Computed values

With optB86b-vdW, we obtain for La3Si2 [P4/mbm, #127] a D(E) averaged from about 0.2 eV below to about 0.2 eV above E_F of 1.104 states/eV per atom. With PBE, we obtain for Fe7Ni [Im-3m, #229] (remark: doubtful) a D(E) averaged from about 0.2 eV below to about 0.2 eV above E_F of 0.983 states/eV per atom. With WC+SOC, we obtain for rock-salt tantalum carbide [Fm-3m, #225] a D(E) averaged from about 0.2 eV below to about 0.2 eV above E_F of 0.316 states/eV per atom and an average v_F of 9.424 10⁵ m/s. Calculations on Ga2NP [R-3m, #166] with PBEsol yield a D(E) averaged from about 0.2 eV below to about 0.2 eV above E_F of 0.275 states/eV per atom and an average v_F of 8.810 10⁵ m/s. With PBEsol, we obtain for Cu3Sb2P4 [P-43m, #215] a D(E) averaged from about 0.2 eV below to about 0.2 eV above E_F of 0.510 states/eV per atom. Calculations on LuYOsMg [F-43m, #216] with revPBE yield a D(E) averaged from about 0.2 eV below to about 0.2 eV above E_F of 0.601 states/eV per atom and an average v_F of 4.547 10⁵ m/s. Calculations on tin carbide [P6_3/mmc, #194] with SCAN (remark: doubtful) yield a D(E) averaged from about 0.2 eV below to about 0.2 eV above E_F of 0.065 states/eV per atom. With PBE, we obtain for LaMgBiSb [P4/nmm, #129] a D(E) averaged from about 0.2 eV below to about 0.2 eV above E_F of 0.521 states/eV per atom, an arithmetic mean of the Voigt and Reuss shear moduli of 25.48 GPa, a VRH Young's modulus of 64.71 GPa, an elastic modulus C11 of 74.38 GPa, an elastic modulus C12 of 36.25 GPa and an elastic modulus C13 of 32.89 GPa. Calculations on MoReSe4 [P-6m2, #187] with LDA yield a D(E) averaged from about 0.2 eV below to about 0.2 eV above E_F of 0.550 states/eV per atom. With WC, we obtain for Hf2TiN3 [P-3m1, #164] a D(E) averaged from about 0.2 eV below to about 0.2 eV above E_F of 0.336 states/eV per atom. Calculations on NbTiV2Si4 [Pmmm] with r2SCAN yield a D(E) averaged from about 0.2 eV below to about 0.2 eV above E_F of 0.622 states/eV per atom. Calculations on beta-manganese dioxide with PBE (remark: not the ground state; doubtful) yield a D(E) averaged from about 0.2 eV below to about 0.2 eV above E_F of 0.121 states/eV per atom and a spin polarisation near the Fermi level of 77.25 %. Calculations on LuRhCo [Imma, #74] with PW91 yield a D(E) averaged from about 0.2 eV below to about 0.2 eV above E_F of 1.030 states/eV per atom, a spin polarisation near the Fermi level of -19.76 % and a largest on-site spin moment of 0.669 μ_B. With r2SCAN, we obtain for Pd2GeIn [C222] a D(E) averaged from about 0.2 eV below to about 0.2 eV above E_F of 0.468 states/eV per atom and an average v_F of 6.036 10⁵ m/s. With r2SCAN, we obtain for Sn3SiC2 [P3m1, #156] (at 8 GPa) a D(E) averaged from about 0.2 eV below to about 0.2 eV above E_F of 0.276 states/eV per atom. With optB86b-vdW, we obtain for ScPb2PS6 [Fm-3m, #225] (at 8 GPa) a D(E) averaged from about 0.2 eV below to about 0.2 eV above E_F of 0.388 states/eV per atom.